DFT results

the gas-phase dissociation Mo(EtCp)2H⁺ → Mo(EtCp)2 + H⁺ was studied in ωB97M-V//ωB97X-D3(BJ) (remark: not checked against measurements; a ground state's spin is unsure), where its dissociation energy at 0 K equals 10.28 eV. Within ωB97M-V//ωB97X-D3(BJ), the gas-phase dissociation MoH2Cl4⁻ (rearranged) → MoHCl4 + H⁻ (remark: not checked against measurements; unsure, as CCSD(T) disagrees) is found to have a dissociation energy at 0 K of 5.01 eV. Within ωB97M-V//ωB97X-D3(BJ), the gas-phase dissociation Mo(iPrCp)H2⁻ → MoH2⁻ + iPrCp (remark: not checked against measurements; a ground state's spin is unsure) is found to have a dissociation energy at 0 K of 3.60 eV. Within ωB97M-V//ωB97X-D3(BJ), the gas-phase reaction NbCl5(PH3)⁻ → NbCl4(PH3) + Cl⁻ (remark: not checked against measurements) is found to have a dissociation energy at 0 K of 2.40 eV. the gas-phase dissociation Si(OH)3(OMe)⁺ → Si(OH)2(OMe)⁺ + OH was studied in ωB97M-V//ωB97X-D3(BJ) (remark: not checked against measurements), where its dissociation energy at 0 K equals 2.36 eV. Within ωB97M-V//ωB97X-D3(BJ), the fragmentation of gaseous TiF4⁺ to TiF3⁺ and a neutral F atom (remark: not checked against measurements) is found to have a dissociation energy at 0 K of 0.66 eV. the gas-phase dissociation V(OiPr)⁺ → V + OiPr⁺ (rearranged) was studied in ωB97M-V//ωB97X-D3(BJ) (remark: not checked against measurements; a ground state's spin is unsure), where its dissociation energy at 0 K equals 3.06 eV. Within ωB97M-V//ωB97X-D3(BJ), the gas-phase dissociation AlCl(NiPr2)⁻ → AlCl⁻ + NiPr2 (remark: not checked against measurements) is found to have a dissociation energy at 0 K of 3.47 eV. Within ωB97M-V//ωB97X-D3(BJ), the gas-phase dissociation RhCp(CO)(PH3)⁺ → RhCp(PH3) + CO⁺ (remark: not checked against measurements; a ground state's spin is unsure) is found to have a dissociation energy at 0 K of 9.75 eV. the gas-phase dissociation GeCl4(NH3)⁺ (in loosely held pieces) → GeCl4⁺ + NH3 was studied in ωB97M-V//ωB97X-D3(BJ) (remark: not checked against measurements; DFT may falsely share the charge between the ion's pieces), where its dissociation energy at 0 K equals 1.94 eV. Within ωB97M-V//ωB97X-D3(BJ), the gas-phase dissociation MoPhCl5⁺ (rearranged) → MoPhCl4 + Cl⁺ (remark: not checked against measurements) is found to have a dissociation energy at 0 K of 7.69 eV. Within ωB97M-V//ωB97X-D3(BJ), the gas-phase dissociation tBuNHNH2⁺ → tBu⁺ + N2H3 (parent molecule: tert-butylhydrazine) (remark: not checked against measurements) is found to have a dissociation energy at 0 K of 2.14 eV. Within ωB97M-V//ωB97X-D3(BJ), gas-phase OH elimination from WCl3(OH)⁻ yielding WCl3⁻ (remark: not checked against measurements) is found to have a dissociation energy at 0 K of 4.44 eV. the gas-phase dissociation SiH3(hmds)⁺ → SiH3⁺ + hmds (hmds: bis(trimethylsilyl)amido) was studied in ωB97M-V//ωB97X-D3(BJ) (remark: not checked against measurements), where its dissociation energy at 0 K equals 4.28 eV. Within ωB97M-V//ωB97X-D3(BJ), the gas-phase dissociation Ga(SiMe3)Cl2⁻ → Ga(SiMe3)Cl⁻ + Cl (remark: not checked against measurements) is found to have a dissociation energy at 0 K of 3.75 eV. Within ωB97M-V//ωB97X-D3(BJ), the gas-phase dissociation ZrF2(NMe2)2⁻ → ZrF(NMe2)2⁻ + F (remark: not checked against measurements; the ion is at best metastable; a dipole-bound anion wouldn't show in this basis) is found to have a dissociation energy at 0 K of 6.44 eV. Within ωB97M-V//ωB97X-D3(BJ), anion dissociation (SnCl3(NiPr2)⁻ → SnCl2(NiPr2)⁻ + Cl, gas phase) (remark: not checked against measurements) is found to have a dissociation energy at 0 K of 2.14 eV. Within ωB97M-V//ωB97X-D3(BJ), the gas-phase dissociation SiF(OEt)⁺ → Si(OEt)⁺ + F (remark: not checked against measurements) is found to have a dissociation energy at 0 K of 3.10 eV. Within ωB97M-V//ωB97X-D3(BJ), the gas-phase dissociation Sr(O2CH)⁺ → Sr + O2CH⁺ (rearranged) (remark: not checked against measurements) is found to have a dissociation energy at 0 K of 7.06 eV. the gas-phase dissociation Me2SO⁺ → CH3S(O)CH2 + H⁺ (parent molecule: dimethyl sulfoxide) was studied in ωB97M-V//ωB97X-D3(BJ) (remark: not checked against measurements), where its dissociation energy at 0 K equals 9.05 eV. Within ωB97M-V//ωB97X-D3(BJ), the gas-phase dissociation IrCp(C2H4)2⁻ → Ir(C2H4)2⁻ + Cp (remark: not checked against measurements; the ion is at best metastable) is found to have a dissociation energy at 0 K of 2.46 eV. the gas-phase dissociation SiCl3(OPh)⁻ → SiCl2(OPh) + Cl⁻ was studied in ωB97M-V//ωB97X-D3(BJ) (remark: not checked against measurements), where its dissociation energy at 0 K equals 1.80 eV. the gas-phase dissociation GaCl2(StBu)⁻ → GaCl2⁻ + StBu was studied in ωB97M-V//ωB97X-D3(BJ) (remark: not checked against measurements), where its dissociation energy at 0 K equals 1.69 eV. the gas-phase dissociation CoH2F⁻ → CoH2⁻ + F was studied in ωB97M-V//ωB97X-D3(BJ) (remark: not checked against measurements; unsure, as CCSD(T) disagrees; a structure keeps a stray imaginary mode), where its dissociation energy at 0 K equals 4.94 eV. Within ωB97M-V//ωB97X-D3(BJ), the reaction InH2I⁺(g) → InHI(g) + H⁺(g) (remark: not checked against measurements) is found to have a dissociation energy at 0 K of 7.45 eV. the gas-phase dissociation InMe2(AsH3)⁺ → InMe2 + AsH3⁺ was studied in ωB97M-V//ωB97X-D3(BJ) (remark: not checked against measurements), where its dissociation energy at 0 K equals 4.58 eV. the gas-phase dissociation Sn(iPr)(NMe2)3⁺ → Sn(NMe2)3⁺ + iPr was studied in ωB97M-V//ωB97X-D3(BJ) (remark: not checked against measurements), where its dissociation energy at 0 K equals 1.74 eV. Within ωB97M-V//ωB97X-D3(BJ), the dissociation of AlCl⁻ into Al⁻ and Cl in the gas phase (remark: not checked against measurements; more diffuse functions might bind the anion more) is found to have a dissociation energy at 0 K of 4.99 eV. Within ωB97M-V//ωB97X-D3(BJ), the gas-phase dissociation PHCl⁻ → PCl + H⁻ (remark: not checked against measurements) is found to have a dissociation energy at 0 K of 3.78 eV. the gas-phase dissociation InMe2(CH2tBu)⁻ → InMe2 + CH2tBu⁻ was studied in ωB97M-V//ωB97X-D3(BJ) (remark: not checked against measurements), where its dissociation energy at 0 K equals 2.81 eV. Within ωB97M-V//ωB97X-D3(BJ), the gas-phase dissociation Te(SiMe3)2⁺ → Te(SiMe3)⁺ + SiMe3 (remark: not checked against measurements) is found to have a dissociation energy at 0 K of 3.61 eV. the gas-phase dissociation AlMe(OAc)⁻ → AlMe + OAc⁻ was studied in ωB97M-V//ωB97X-D3(BJ) (remark: not checked against measurements), where its dissociation energy at 0 K equals 1.85 eV.